First-principles data

We ran GGA-PBEsol on tetragonal Sc<sub>4</sub>AuIn<sub>3</sub> (P4/mmm) and found that its frequency of the lowest Γ-point optical mode (negative values denote imaginary frequencies) is 58.35 cm^-1, its ab-plane electron-phonon resistivity at 300 K is 40.42 μΩ-cm, its c-axis resistivity due to electron-phonon scattering at 300 K is 41.89 μΩ-cm, its λ<sub>ep</sub> is 0.304 and its mean free path l<sub>e</sub> of conduction electrons at 300 K is 4.356 nm.
When tetragonal InSc<sub>3</sub>Ag<sub>2</sub> (P4/mmm) is calculated with HSE, the calculated electronic band gap is 0.00 eV.
We ran PET-MAD-S 1.6 (machine-learned potential) on orthorhombic Ga<sub>3</sub>BP<sub>3</sub>Sb (Amm2) and found that its K<sub>0</sub> is 84 GPa.
When rhombohedral Mg<sub>2</sub>Pb<sub>3</sub>S<sub>5</sub> (R-3m) (+2% uniaxial strain along [1-100], other dimensions held) is calculated with DFT-LDA, the calculated electronic band gap is 0.28 eV.
We ran vdW-DF2 on tetragonal ZrAg<sub>5</sub> (P4/mmm) and found that its E<sub>form</sub> is -0.01 eV/atom.
When tetragonal Sr<sub>2</sub>CaCu (P4mm) (on the lattice of Sr2CaAu) is calculated with GGA-PBEsol, the electron-phonon resistivity at 300 K is 26.0 μΩ-cm.
When tetragonal VAu<sub>4</sub> (I4/mmm) is calculated with MACE-MPA-0 (machine-learned potential) (remark: without LO-TO splitting), the maximum zone-center phonon frequency (no LO-TO splitting) is 206 cm^-1.
When cubic Cs<sub>2</sub>RbIrCl<sub>6</sub> (Fm-3m) is calculated with r²SCAN (remark: without LO-TO splitting), the maximum zone-center phonon frequency (no LO-TO splitting) is 342 cm^-1.
We ran GFN1-xTB (tight binding) on tetragonal Si<sub>3</sub>Ge<sub>2</sub>Sn (I-4m2) (-1.2% uniaxial strain along [001]) and found that its V/N is 24.0 Å3/atom.
We ran r²SCAN on rhombohedral MgCd<sub>3</sub>SeTe<sub>3</sub> (R3m) and found that its V/N is 33.0 Å3/atom.
We ran GGA-PBEsol on Ga2C (P-3m1) and found that its calculated electronic band gap is 0.00 eV.
We ran GGA-PBEsol on tetragonal PbGe<sub>4</sub>SeTe<sub>4</sub> (I4/mmm) and found that its frequency of the lowest Γ-point optical mode (negative values denote imaginary frequencies) is -84.90 cm^-1.
When trigonal Sb<sub>2</sub>AlAs<sub>3</sub> (P-3m1) is calculated with PET-MAD-S 1.6 (machine-learned potential), the K<sub>0</sub> is 70 GPa.
When rhombohedral Mg<sub>2</sub>SiGeO<sub>6</sub> (R3) is calculated with DFT-LDA, the E<sub>form</sub> is -2.80 eV/atom.
We ran GGA-PBEsol on rhombohedral Ba<sub>2</sub>SrY<sub>4</sub>O<sub>9</sub> (R3) and found that its ⟨ε<sub>∞</sub>⟩ is 4.162, its directionally averaged long-wavelength refractive index is 2.040 and its refractive index difference n<sub>e</sub> − n<sub>o</sub> is 0.019.
When tetragonal Rh<sub>2</sub>FeAl (P4/mmm) is calculated with HSEsol, the calculated electronic band gap is 0.00 eV.